Calculated properties

## ordered AlP₀.₇₅As₀.₂₅ (space group I4̄2m), -0.5% isotropic strain within the (001) plane
HSE06@PBE results
calculated direct gap Eg,dir: 2.234 eV

## HgBr₂, freestanding sheet
LDA results
calculated direct gap Eg,dir: 1.984 eV

## ordered CaMg₀.₅Zn₀.₅NI (space group Cmm2), same cell size and shape as Ca₂MgCdN₂I₂
HSE06@PBE results
calculated direct gap Eg,dir: 1.492 eV

## ordered InSe₀.₇₅S₀.₂₅ (space group P3m1), +1% isotropic strain within the (0001) plane
PBE0@PBE results
calculated direct gap Eg,dir: 1.529 eV

## ordered Ga₀.₅Al₀.₅N (space group P3m1), +1.5% biaxial strain in (0001), no Poisson relaxation
PBE results
calculated direct gap Eg,dir: 2.522 eV

## InAlO₃ (space group P6₃/mmc), +1.5% isotropic strain within the (0001) plane
HSE06@PBE results
calculated direct gap Eg,dir: 4.207 eV

## NaBr (space group Fm3̄m), same cell size and shape as NaCl
WC results
calculated direct gap Eg,dir: 4.632 eV
lab value: unstrained NaBr (NaCl structure, Fm-3m): band gap 7.5 eV (approximate value)

## LiAlW2O8 (space group P2), -0.75% biaxial strain in the (100) plane
PBE results
calculated direct gap Eg,dir: 3.182 eV

## ordered Sc₀.₅In₀.₅N (space group P3̄m1)
HSEsol results
calculated direct gap Eg,dir: 2.083 eV

## MoSe₂ (space group R3m), same cell size and shape as MoS₂
GW (G0W0@PBE) results
calculated direct gap Eg,dir: 1.753 eV
lab value: unstrained MoSe2 (2H, P63/mmc): smallest direct gap 1.6 eV

## PbZnS2 (space group P3m1)
r²SCAN+rVV10 results
calculated direct gap Eg,dir: 1.689 eV

## GeHfO₄ (space group Cmmm)
PBE0 results
calculated direct gap Eg,dir: 3.714 eV

## ordered GeS₀.₂₅Se₀.₅Te₀.₂₅ (space group Pm), +2% isotropic strain within the (001) plane
PBE0@PBE results
calculated direct gap Eg,dir: 1.872 eV

## beta-Sn3N4 (space group P63/m), -1.5% uniaxial strain along [0001]
PBE0@PBE results
calculated direct gap Eg,dir: 1.977 eV
lab value: unstrained Sn3N4 (γ, spinel, Fd-3m): band gap 1.55 eV

## Mo2S3Se (space group Pmn21)
HSE06 results
calculated direct gap Eg,dir: 1.702 eV

## zinc-blende MgSe
r2SCAN results
calculated direct gap Eg,dir: 3.338 eV
lab value: band gap 4.05 eV (zinc blende, 300 K)

## Sr2TiSnO6 (space group P4/mmm)
HSE06+D3(BJ)-ATM results
calculated direct gap Eg,dir: 3.883 eV

## Ca₄PBiO (space group I4mm)
HSE06@PBE results
calculated direct gap Eg,dir: 2.082 eV

## ScCu₂InO₄ (space group P3̄m1)
PBE results
calculated direct gap Eg,dir: 0.969 eV

## sellaite (MgF₂)
PW91 results
calculated direct gap Eg,dir: 7.154 eV
lab value: band gap 12.0 eV

## ordered Sn₀.₅Si₀.₅O₂ (space group Fmmm), same cell size and shape as GeSiO₄
HSE06@PBE results
calculated direct gap Eg,dir: 4.372 eV

## GaSc₃O₆ (space group R3), +2% isotropic strain within the (0001) plane
LDA results
calculated direct gap Eg,dir: 4.026 eV

## ordered In₀.₂₅Ga₀.₇₅Se₀.₆₂₅S₀.₃₇₅ (space group P3m1)
HSE06@PBE results
calculated direct gap Eg,dir: 1.479 eV

## rock-salt CaS (space group Fm3̄m), +2.4% isotropic strain within the (111) plane
GW (G0W0@PBE) results
calculated direct gap Eg,dir: 5.018 eV
lab value: unstrained CaS (NaCl type, Fm-3m): smallest direct gap 5.34 eV (single crystal, 2 K, direct gap at X point)

## MgB₂TiO₆ (space group R3̄)
GW (G0W0@PBE) results
calculated direct gap Eg,dir: 5.092 eV

## LaAuO₂ (space group R3̄m), at 10 GPa
HSE06+D3(BJ) results
calculated direct gap Eg,dir: 3.671 eV

## CaSnO3 (space group R-3)
PBEsol results
calculated direct gap Eg,dir: 3.127 eV

## LaYHf₂O₇ (space group Imma), -0.5% isotropic strain within the (100) plane
PBEsol results
calculated direct gap Eg,dir: 3.718 eV

## MgZn₅S₆ (space group P3m1)
HSE06@PBE results
calculated direct gap Eg,dir: 3.638 eV

## ordered Sc₀.₂₅Ga₀.₅Al₀.₂₅N (space group P4̄2m), +1% isotropic strain within the (001) plane
GW (G0W0@PBEsol) results
calculated direct gap Eg,dir: 3.973 eV

## Ge₂SbInS₅ (space group P3m1)
PBE results
calculated direct gap Eg,dir: 0.766 eV

## ordered Hf₀.₅Zr₀.₅Se₂ (space group P4̄m2)
HSE06@PBE results
calculated direct gap Eg,dir: 1.252 eV